1. copper (111) surface, bare before adsorption, with 13.7 × 10¹⁴ Cl atoms/cm² adsorbed, removal of one surface atom as CuCl(g), 0.66 nm² slab cell: rev-vdW-DF2//r2SCAN+rVV10 (remark: not checked against measurements; a rebuilt layer, which a real surface needn't reach; an upper bound) lowest removal energy found among the sites, with any ligands supplied by the surface 2.74 eV
2. rearranged clean β-Ga2O3(010) following O → 2 Cl substitution at 7.3 sites/nm², removal of one surface atom as GaCl3(g), 1.37 nm² slab cell: RPBE//r2SCAN+rVV10 (remark: not checked against measurements; a rebuilt layer, which a real surface needn't reach; an upper bound) lowest removal energy found among the sites, with any ligands supplied by the surface 0.23 eV
3. initially bare cubic TaN(100), after replacing 2.6 N per nm² by O, removal of one surface atom as TaO(g), 0.77 nm² slab cell: rev-vdW-DF2//r2SCAN+rVV10 (remark: not checked against measurements; a rebuilt layer, which a real surface needn't reach; an upper bound; r2SCAN+rVV10's magnetism here may be an artefact; the starting surface has a lower form) lowest removal energy found among the sites, with any ligands supplied by the surface 6.81 eV
4. H-passivated Si0.5Ge0.5(100)-2×1 (1 H/dimer atom) at an added O coverage of 0.8 atoms nm⁻², removal of one surface atom as SiO(g), 1.23 nm² slab cell: RPBE//r2SCAN+rVV10 (remark: not checked against measurements; a rebuilt layer, which a real surface needn't reach; an upper bound; one random arrangement of the alloy) lowest removal energy found among the sites, with any ligands supplied by the surface 3.46 eV
5. O-precovered Ru(0001) (θ_O = 0.25 ML, hcp hollows, 2×2) with Cl adsorbed at 11.9 atoms/nm², removal of one surface atom as RuCl(g), 1.01 nm² slab cell: rev-vdW-DF2//r2SCAN+rVV10 (remark: not checked against measurements; a rebuilt layer, which a real surface needn't reach; an upper bound) lowest removal energy found among the sites, with any ligands supplied by the surface 5.55 eV
6. initially adsorbate-free monoclinic HfO2(-111) after uptake of 10.7 HF per nm², removal of one surface atom as HfF4(g), 1.31 nm² slab cell: HSE06//r2SCAN+rVV10 (remark: not checked against measurements; a rebuilt layer, which a real surface needn't reach; an upper bound) lowest removal energy found among the sites, with any ligands supplied by the surface 2.27 eV
7. Cl-exchanged Si(100)-(2×1):H (one H per dimer atom) with 5.1 H per nm² converted to Cl, removal of one surface atom as SiCl2(g), 1.18 nm² slab cell: rev-vdW-DF2//r2SCAN+rVV10 (remark: not checked against measurements; an upper bound) lowest removal energy found among the sites, with any ligands supplied by the surface 4.89 eV
8. 4H-SiC(0001), with one H on each top Si atom, removal of one surface atom as SiH(g), 0.98 nm² slab cell: rev-vdW-DF2//r2SCAN+rVV10 (remark: not checked against measurements; an upper bound; on the hexagonally stacked one of this polytype's two terraces) lowest removal energy found among the sites, with any ligands supplied by the surface 9.76 eV
9. rearranged form of bare C54-TiSi2(001), after adsorbing 11.5 H per nm², removal of one surface atom as SiH4(g), 1.57 nm² slab cell: RPBE//r2SCAN+rVV10 (remark: not checked against measurements; a rebuilt layer, which a real surface needn't reach; an upper bound) lowest removal energy found among the sites, with any ligands supplied by the surface 0.65 eV
10. tungsten (110) surface, bare before adsorption, with 3.5 × 10¹⁴ Cl atoms/cm² adsorbed, removal of one surface atom as W(g), 0.85 nm² slab cell: RPBE//r2SCAN+rVV10 (remark: not checked against measurements; an upper bound) lowest removal energy found among the sites, with any ligands supplied by the surface 8.54 eV
11. initially bare TiN (100) (2.8 nm⁻² N → O), removal of one surface atom as TiO2(g), 0.71 nm² slab cell: rev-vdW-DF2//r2SCAN+rVV10 (remark: not checked against measurements; an upper bound) lowest removal energy found among the sites, with any ligands supplied by the surface 10.12 eV
12. aluminum (100) surface, bare before adsorption, with 0.8 × 10¹⁴ Cl atoms/cm² adsorbed, removal of one surface atom as Al(g), 1.27 nm² slab cell: RPBE//r2SCAN+rVV10 (remark: not checked against measurements; an upper bound) lowest removal energy found among the sites, with any ligands supplied by the surface 3.27 eV
13. HCl adsorbed on clean Ge(100)-p(2×2) with tilted dimers, 1.6 molecules nm⁻², removal of one surface atom as GeCl2(g), 1.28 nm² slab cell: rev-vdW-DF2//r2SCAN+rVV10 (remark: not checked against measurements; an upper bound) lowest removal energy found among the sites, with any ligands supplied by the surface 3.07 eV
14. HCl-modified hydroxylated α-cristobalite SiO2(101), starting from 4.9 single silanols per nm² and adsorbing 3.7 HCl per nm², removal of one surface atom as H2O(g), 1.63 nm² slab cell: HSE06//r2SCAN+rVV10 (remark: not checked against measurements; an upper bound) lowest removal energy found among the sites, with any ligands supplied by the surface 0.86 eV
15. AlN(0001) (initially 0.75 ML NH2 + 0.25 ML NH3 filling the Al top sites) with 3.0 Cl atoms per nm² in place of NH2, removal of one surface atom as AlCl3(g), 1.00 nm² slab cell: r2SCAN+rVV10 (remark: not checked against measurements; an upper bound; the polar slab has an unscreened field) lowest removal energy found among the sites, with any ligands supplied by the surface 7.87 eV
16. HF-adsorbed rutile TiO2(110) (surface density 3.5 HF nm⁻², no preadsorbed species), removal of one surface atom as TiF4(g), 1.15 nm² slab cell: rev-vdW-DF2//r2SCAN+rVV10 (remark: not checked against measurements; a rebuilt layer, which a real surface needn't reach; an upper bound; sensitive to the slab's thickness) lowest removal energy found among the sites, with any ligands supplied by the surface 4.22 eV
17. surface-hydroxylated bixbyite In2O3(111) (3.4 × 10¹⁴ bridging OH/cm²) after HF uptake of 0.6 × 10¹⁴ cm⁻², removal of one surface atom as H2O(g), 1.78 nm² slab cell: RPBE//r2SCAN+rVV10 (remark: not checked against measurements; an upper bound) lowest removal energy found among the sites, with any ligands supplied by the surface 0.86 eV
18. fluorinated monoclinic ZrO2 (001) surface with 7.5 F in bridging sites per nm², after 5.6 HF per nm² adsorbed, removal of one surface atom as H2O(g), 1.07 nm² slab cell: r2SCAN+rVV10 (remark: not checked against measurements; a rebuilt layer, which a real surface needn't reach; an upper bound) lowest removal energy found among the sites, with any ligands supplied by the surface 1.21 eV
19. initially bare RuO2(110) after substitution of 7.7 O per nm², each by 2 Cl, removal of one surface atom as RuCl4(g), 1.18 nm² slab cell: r2SCAN+rVV10 (remark: not checked against measurements; a rebuilt layer, which a real surface needn't reach; an upper bound; its electronic state is in doubt) lowest removal energy found among the sites, with any ligands supplied by the surface 3.05 eV
20. initially bare Pt(110), after adsorbing 6.9 Cl per nm², removal of one surface atom as PtCl4(g), 0.87 nm² cell: rev-vdW-DF2//r2SCAN+rVV10 (remark: not checked against measurements; an upper bound; r2SCAN+rVV10's magnetism here may be an artefact) lowest removal energy found among the sites, with any ligands supplied by the surface 5.78 eV
21. GaN(0001) (initially 0.75 ML OH + 0.25 ML H2O filling the Ga top sites) with 8.6 F atoms per nm² in place of OH, removal of one surface atom as GaF3(g), 1.05 nm² slab cell: HSE06//r2SCAN+rVV10 (remark: not checked against measurements; an upper bound; the polar slab has an unscreened field; the starting surface has a lower form) lowest removal energy found among the sites, with any ligands supplied by the surface 5.50 eV
22. Cl/InP(110) with 16.3 Cl atoms nm⁻² adsorbed on the originally clean surface, removal of one surface atom as InCl3(g), 1.47 nm² slab cell: r2SCAN+rVV10 (remark: not checked against measurements; a rebuilt layer, which a real surface needn't reach; an upper bound) lowest removal energy found among the sites, with any ligands supplied by the surface 2.01 eV
23. silver (100) surface, bare before adsorption, with 0.8 × 10¹⁴ Cl atoms/cm² adsorbed, removal of one surface atom as Ag(g), 1.33 nm² slab cell: rev-vdW-DF2//r2SCAN+rVV10 (remark: not checked against measurements; an upper bound) lowest removal energy found among the sites, with any ligands supplied by the surface 3.10 eV
24. a-Si3N4 with mixed NH2/NH termination (restructured, HF uptake of 6.9 molecules nm⁻²), removal of one surface atom as NH3(g), 1.16 nm² slab cell: RPBE//r2SCAN+rVV10 (remark: not checked against measurements; a rebuilt layer, which a real surface needn't reach; an upper bound; one patch of a glass that a learned potential made) lowest removal energy found among the sites, with any ligands supplied by the surface 0.12 eV
25. Cl-substituted, initially bare wurtzite ZnO(10-10) (3.0 O nm⁻² removed, 2 Cl added per O removed), removal of one surface atom as ZnCl2(g), 1.34 nm² slab cell: HSE06//r2SCAN+rVV10 (remark: not checked against measurements; a rebuilt layer, which a real surface needn't reach; an upper bound) lowest removal energy found among the sites, with any ligands supplied by the surface 2.01 eV
26. O/NiAl(110) with 8.7 O atoms nm⁻² adsorbed on the originally clean surface, removal of one surface atom as NiO(g), 0.92 nm² slab cell: r2SCAN+rVV10 (remark: not checked against measurements; a rebuilt layer, which a real surface needn't reach; an upper bound; r2SCAN+rVV10's magnetism here may be an artefact) lowest removal energy found among the sites, with any ligands supplied by the surface 7.73 eV
27. 2D MoS2 (one monolayer thick) after swapping 8.6 S atoms per square nanometre for F, removal of one surface atom as MoF6(g), 1.40 nm² slab cell: HSE06//r2SCAN+rVV10 (remark: not checked against measurements; a rebuilt layer, which a real surface needn't reach; an upper bound) lowest removal energy found among the sites, with any ligands supplied by the surface 11.71 eV
28. iridium (111) surface, bare before adsorption, with 11.8 × 10¹⁴ Cl atoms/cm² adsorbed, removal of one surface atom as IrCl3(g), 0.76 nm² slab cell: RPBE//r2SCAN+rVV10 (remark: not checked against measurements; a rebuilt layer, which a real surface needn't reach; an upper bound) lowest removal energy found among the sites, with any ligands supplied by the surface 0.81 eV
29. initially bare RuAl(110), after adsorbing 23.9 O per nm², removal of one surface atom as RuO4(g), 1.00 nm² cell: rev-vdW-DF2//r2SCAN+rVV10 (remark: not checked against measurements; a rebuilt layer, which a real surface needn't reach; an upper bound; r2SCAN+rVV10's magnetism here may be an artefact) lowest removal energy found among the sites, with any ligands supplied by the surface 12.48 eV
30. initially bare Pd(110), after adsorbing 1.2 Cl per nm², removal of one surface atom as Pd(g), 0.86 nm² cell: RPBE//r2SCAN+rVV10 (remark: not checked against measurements; an upper bound; its electronic state is in doubt; r2SCAN+rVV10's magnetism here may be an artefact) lowest removal energy found among the sites, with any ligands supplied by the surface 3.18 eV
31. rearranged form of amorphous InGaZnO4 with OH, after replacing 3.4 OH per nm² by Br, removal of one surface atom as ZnBr2(g), 1.16 nm² cell: rev-vdW-DF2//r2SCAN+rVV10 (remark: not checked against measurements; a rebuilt layer, which a real surface needn't reach; an upper bound; one patch of a glass that a learned potential made) lowest removal energy found among the sites, with any ligands supplied by the surface 3.48 eV
32. initially bare amorphous Al2O3, after adsorbing 5.4 HF per nm², removal of one surface atom as H2O(g), 1.11 nm² cell: rev-vdW-DF2//r2SCAN+rVV10 (remark: not checked against measurements; a rebuilt layer, which a real surface needn't reach; an upper bound; one patch of a glass that a learned potential made; the slab may be too thin) lowest removal energy found among the sites, with any ligands supplied by the surface 1.05 eV